Simulation summary

According to HSE06@PBE, lithium orthotellurate in R-3 has a calculated energy band gap of 4.9 eV.
According to PBE+D3(BJ), GeSi2N4 in Cc has a calculated energy band gap of 3.5 eV.
Measurements on unstrained Ti3AlC2 (MAX phase, P63/mmc) find a band gap of 0 eV (a metal, no gap). At the GGA-PBEsol level, titanium aluminium carbide 312 MAX phase ((0001) biaxial strain, ε = +1%) shows a calculated energy band gap of 0.0 eV.
When FeSe2 (Pnnm) is measured, the band gap is 0.9 eV. At the GW (G0W0 from PBE) level, marcasite-type iron diselenide in Pnnm (remark: doubtful) shows a calculated energy band gap of 0.6 eV.
According to GGA-PBE, La1 Li1 P2 Sn1 in Pmmm has a calculated energy band gap of 0.0 eV.
At the revPBE+D3(BJ) level, Zn3N2O8 in P21/c shows a calculated energy band gap of 3.0 eV.
At the r2SCAN+rVV10 level, ordered In0.5Sc0.5N in P4/mmm shows a calculated energy band gap of 1.0 eV.
At the GGA-PBEsol level, In1 O4 Sc1 Zn1 in R3m shows a calculated energy band gap of 1.7 eV.